clean Cu(111) surface, reaction C4H11O3Si* + H2O → Si(nBu)(OH)3 + OH* at a full inhibitor layer of butyltrihydroxysilane (bound by Si(nBu)(OH)3 → SiC4H11O3* + ½ H2; 5.4 per nm²), 1.48 nm² periodic slab model / r2SCAN+rVV10 (remark: this method missed its lab check on layers' densities and losses; a higher saddle may lie on the way; a lower path may exist) / ETS relative to the separated reactants: 0.37 eV / max ΔE‡ from a minimum on the path: 0.28 eV